Within r2SCAN+D3(BJ)-ATM, InTaO4 (Cmmm) is found to have a formation enthalpy of -2.60 eV atom⁻¹.
Within DFT-r2SCAN, tetragonal Mg2ScCd (I4/mmm) is found to have a formation enthalpy of -0.16 eV atom⁻¹.
monoclinic La2PdIn2 (C2/m) was studied in rev-vdW-DF2, where its formation enthalpy equals -0.60 eV atom⁻¹.
Within GAM, tetragonal Nb5IrRh4 (P4/mmm) (remark: doubtful: it includes the strain energy of another functional's geometry) is found to have a formation enthalpy of -0.38 eV atom⁻¹.